DFT results

3-atom Ti cluster on the bare MgO(100) surface, most stable structure located, not reacted with the substrate | r²SCAN+rVV10 (remark: this method missed its lab check) | energy gain per atom on clustering of isolated adatoms (positive if clustering is favourable): 0.95 eV | energy to remove one atom from the cluster as an isolated adatom: 1.61 eV | energy per atom relative to the bulk metal: 2.39 eV | average binding energy per atom of the supported cluster, free-atom reference (positive = bound): 2.48 eV
amorphous Al2O3 surface with F at an areal density of 7.2 atoms/nm², C atom (in CH3; bonded to 3 H, and to Al of the surface) of reacted AlMe3 (split into C2H6Al (on F) and CH3 (on Al)), areal coverage of 0.90 per square nanometer | r²SCAN ΔSCF on r²SCAN+rVV10 geometries (remark: its lab check passed, but had no case like this; one small patch, and a learned potential made the glass; the surface is metastable, as it has a lower form; other products may be lower) | C 1s BE (vs. E_vac of the adsorbate-free surface, one-point calibration to experiment): 289.81 eV
CH3CH(a) → CH2CH(a) + H(a) on the Ru(10-11) facet | RPBE//rev-vdW-DF2 | forward activation barrier from the adsorbed reactant: 0.53 eV
amorphous In-Ga-Zn-O (In:Ga:Zn = 1:3:6), Zn atom (bonded to 4 O; 2.43 Å from the defect) at interstitial H (charge -1; as a hydroxyl; nearest metals Zn at 2.4 Å, Zn at 2.4 Å, Zn at 2.6 Å, Ga at 2.7 Å and Ga at 2.8 Å) | HSE06 on r²SCAN geometries (remark: such values missed their lab check; a learned potential made the glass; metals trap two of the electrons, and in HSE06 such forms are almost never as stable as charge +1; includes a lasting rearrangement of the glass) | C_Q(⁶⁷Zn): 24.9 MHz